[LDA on r2SCAN+rVV10 geometries] a free-standing (100) film of 4 cation layers cut from non-polar orthorhombic (Pbcn) HfO2, indexed on a 4.9 × 5.7 × 5.2 Å cell, bare (remark: not checked against measurements; it may have no barrier to the lower form; only metastable): γ_surf (mean of both faces) = 2.1 J/m², ΔE vs. bulk monoclinic (P21/c) = 1169.0 meV per cation, abs. face-to-face vacuum-level offset = 0.00 eV
[DFT-PBEsol] Ir (iridium) in Fm-3m, cubic, (13 11 -1) face, miscut from (110), without reconstruction (remark: not checked against measurements): γ_surf = 3.4 J/m²
[r2SCAN+rVV10] a free-standing (011) film of 12 cation layers cut from polar orthorhombic (Pca21) Hf0.5Zr0.5O2, polar axis c, Hf and Zr in alternate planes, with 3 H2O taken up on each face and 1 × (H⁺ taken off on the positive face and H⁺ added on the negative face) per 37 Å² cell (remark: not checked against measurements): γ_surf (mean of both faces, relative to the crystal and free H2O at 0 K) = -0.1 J/m², total energy referenced to the bulk monoclinic (P21/c) crystal and isolated H2O molecules at T = 0 K = 17.2 meV per cation
[PBEsol on r2SCAN+rVV10 geometries] free-standing (01-11) film of 6 cation layers cut from hexagonal (P-3m1) La2O3, indices based on a 3.9 × 3.9 × 6.1 Å unit cell, 2×1 supercell, coverage of 8 H2O per 55 Å² on each side (remark: the same calculation in r2SCAN+rVV10 missed its lab check): γ_surf (mean of both faces, relative to the crystal and free H2O at 0 K) = -1.4 J/m², ΔE per adsorbed H2O with respect to the clean film (negative when adsorption is favored) = -0.908 eV